DFT results

PET-OMat-S (machine-learned potential) run on Co₂AgPd in P-6m2, 3 + 3 superlattice finished: volume = 14.0 Å³/atom
hybrid DFT (HSE06) run on InTe (indium monotelluride), isolated sheet, two layers, parallel, Te over Te finished: electron affinity = 3.73 eV
DFT (PBE) run on Ta₂Nb₂C₂TeS in Pmn2₁, 2 + 2 superlattice (remark: doubtful: the average over energy may be far from the value at the Fermi level itself, and can even change the other way) finished: density of states within about 0.4 eV of the Fermi level = 0.267 states/eV per atom
DFT (LDA) run on NiSO, sheet, two layers, turned 180°, O over O finished: density of states within about 0.2 eV of the Fermi level = 0.409 states/eV per atom